First-principles data

| compound | space group | case | functional | remark | highest spin moment of any atom [Bohr magnetons] | lab value |
|---|---|---|---|---|---|---|
| Al2Ga2Ce | I4/mmm | - | PBE | - | 0.598 | ordered moment 1.18 μB (ThCr2Si2 type, for Ce, neutron diffraction) |
| NiGaS2Cl2 | - | sheet | HSE06 | doubtful: a missing or small moment may come from starting with too little spin, or none | 0.000 | - |